MgAl2O4 [Cmcm] | vdW-DF-cx | computed largest Eg near the Fermi energy 5.392 eV | computed energy of the lowest unoccupied state relative to the highest occupied state 5.392 eV
Sn2CdPb3S6 [#2] | hybrid DFT (HSE06) | computed largest Eg near the Fermi energy 0.676 eV | computed energy of the lowest unoccupied state relative to the highest occupied state 0.676 eV
ScHfAl4 [F-43m], neutral Sc-on-Al antisite, 48-atom cell | DFT (PBEsol) | electronic density of states near the Fermi level (within about 0.4 eV) 0.488 states/eV per atom
Pd6ScLa [#123], neutral Pd vacancy defect (next to 8 Pd and 4 Sc), 32-atom cell, chemical potentials of the pure elements | r2SCAN+SOC | energy of formation 1.88 eV
omega-phase Ti, substitutional Zr atom (14-fold site), substitution level 1/36 | DFT (PBEsol) | substitution energy 0.26 eV
CdZn2STe2 [P3m1] | HSE12 | computed largest Eg near the Fermi energy 1.909 eV | computed energy of the lowest unoccupied state relative to the highest occupied state 1.909 eV
SnZnMg [#36] | hybrid DFT (HSE06) (remark: doubtful) | electronic density of states near the Fermi level (within about 0.4 eV) 0.200 states/eV per atom
CuGd2O4 [#139], (100) facet, 7.7 Å thick | HSEsol | largest single-site spin moment (m_max) 6.850 Bohr magnetons